Simulation summary

| compound | case | theory | remark | enthalpy with the P63/mmc phase taken as zero [meV/atom] |
|---|---|---|---|---|
| rock salt GaP | 1.5 GPa | PET-MAD-S 1.6 (machine-learned potential) | doubtful: it includes the strain energy of another functional's geometry | -77.94 |